crystal & case & method & remark & result \\
\hline
film of rhombohedral YOF(0001) on cubic Ir(100) & - & r2SCAN+rVV10 & an idealized interface; this method failed its lab check & inverse interface capacitance with relaxed ions -0.3 m²/F; added equivalent oxide thickness with relaxed ions -0.1 Å \\
film of tetragonal Mn₃Ga(112) on wurtzite-derived Mg₂PN₃(100) & - & r2SCAN+rVV10 & - & shortest distance across 2.08 Å; interface dipole 2.40 eV \\
TiGa₃/AlGaN₂(0001̄) stack & - & r2SCAN with HSE06 band edges & this method failed its lab check & electron barrier 1.14 eV; hole barrier 3.04 eV \\
Al₂O₃/crystalline Ni interface, with 4.5 O/nm² at the interface & - & r²SCAN & a learned potential made the glass & work function of the parted electrode 5.982 eV; unrelaxed work of separation 2.126 J/m² \\
Pd in place of Co at the interface of CoSi2(111) on Si(111), type B & 1.95×10¹⁴ per cm² & r²SCAN & an idealized interface; this method failed its lab check & electron barrier 0.40 eV; hole barrier 0.38 eV \\
film of hexagonal LaCu₂(101̄0) on rhombohedral InGaZnO₄(112̄0) & - & r2SCAN+rVV10 & this method failed a lab check: work of separation & work of separation 2.76 J/m² \\
largely disordered Y3Ru on amorphous HfO2 with 7 O/nm² between them & - & r²SCAN & a learned potential made the glass; this method failed its lab check & effective work function 3.436 eV \\
a-SiO₂/largely crystalline HfO₂ with a dipole layer of mixed oxide, 75% Ba plus 25% Ta & - & r²SCAN & a learned potential made the glass & threshold shift -1.090 V; added thickness 3.189 Å; energy per cation from its crystalline oxide -1.317 eV \\
film of rhombohedral MgTiO₃(101̄4) on ferroelectric orthorhombic ZrO₂(110) & - & r2SCAN+rVV10 & - & work of separation 1.99 J/m²; shortest distance across 1.86 Å; interface dipole 0.77 eV \\
film of cubic InSb(110) on orthorhombic P(010) & - & r2SCAN+rVV10 & - & work of separation 0.27 J/m²; shortest distance across 3.41 Å; interface dipole -0.23 eV \\
interface between Ni(111) and PbO(001) (litharge type) & - & r2SCAN+rVV10 & - & spacing 2.41 Å \\
film of tetragonal BaHI(001) on cubic GaN(110) & - & r2SCAN+rVV10 & - & work of separation 0.54 J/m²; shortest distance across 2.82 Å; interface dipole -0.53 eV \\
skutterudite IrAs₃(110) on a zinc-blende ZnTe(110) substrate & - & r2SCAN+rVV10 with HSE06 band edges & - & valence offset (film less substrate) 1.16 eV; conduction offset (film less substrate) -0.15 eV \\
film of cubic V₃Sn(100) on trirutile Bi₂MgO₆(100) & - & r2SCAN+rVV10 & this method failed a lab check: work of separation & work of separation 6.39 J/m² \\
film of rhombohedral LiNbO₃(112̄0) on fcc Ni(100) & - & r2SCAN+rVV10 & this method missed its lab check & electronic permittivity of the film along the normal 5.06 \\
interface between TiAl(101) and MoB₂(101̄4) (rhombohedral MoB₂ type) & - & r2SCAN+rVV10 & this method failed its lab check & work of separation 3.77 J/m²; work of adhesion (at most twice the metal's surface energy) 3.77 J/m²; contact angle 33 degrees \\